Calculated properties

| Compound | Symmetry | System | Method | Remark | Result |
|---|---|---|---|---|---|
| WSTe | R3m | sheet, 3 layers | DFT-LDA | doubtful | E_vac − E_F 6.0 eV |
| Cd2Zn2TeSe3 | R3m, No. 160 | - | Stillinger-Weber (force field) | - | single-crystal elastic constant C44 24.08 GPa; maximum zone-centre phonon frequency ω_max of the modelled cell 311.9 cm-1; Poisson's ratio ν_H in the Hill approximation 0.300; longitudinal wave speed c_L in a polycrystal 4.139 km s⁻¹; aggregate shear-wave velocity V_S 2.211 km s⁻¹; θ_D^el 246.9 K |
| In3AlN4 | P3m1 | - | GGA-PBEsol | - | cell length a 3.419 Å; c-axis lattice parameter 11.17 Å |
| CdHfO3 | R3c, No. 161 | point defect V_Hf^{0}, 70-atom cell, from the pure elements | r²SCAN | doubtful: it includes the strain energy of another functional's geometry | defect formation enthalpy ΔH_f 18.0 eV |